DFT results

La5GeSi2 (Fmmm), neutral Si vacancy, 32-atom cell, from the pure elements by DFT (r2SCAN) → formation energy 2.65 eV
Ge6MoZr2 (C222, #21), neutral V(Mo), 36-atom host supercell, chemical potentials taken from the elemental phases by PET-MAD-S 1.6 (machine-learned potential) → formation energy 1.98 eV
AsRhZr (P31m, #157), neutral V(Rh), 27-atom host supercell, chemical potentials taken from the elemental phases by hybrid DFT (HSE06) (remark: doubtful: it includes the strain energy of another functional's geometry) → formation energy 1.77 eV
Au3Ba2Si (Pmm2, #25), neutral O(i), 24-atom host supercell, chemical potentials taken from the elemental phases by MACE-MPA-0 (machine-learned potential) → formation energy -3.80 eV
Cd4HgS4Se (Cm), neutral S vacancy (site 2 of 4), 30-atom cell, from the pure elements by hybrid DFT (HSE06) → formation energy 3.08 eV
Ti2GeN (R-3m), neutral Ti vacancy, 28-atom cell, from the pure elements by DFT (PBEsol) → formation energy 2.34 eV
Zr4CoCu3 (Pmm2), neutral Zr vacancy (next to 7 Cu), 32-atom cell, from the pure elements by hybrid DFT (HSE06) (remark: doubtful: it includes the strain energy of another functional's geometry) → formation energy 2.48 eV
AgCl6Cs2Lu (Fm-3m, #225), neutral V(Lu), 40-atom host supercell, chemical potentials taken from the elemental phases by DFT (r2SCAN) → formation energy 10.30 eV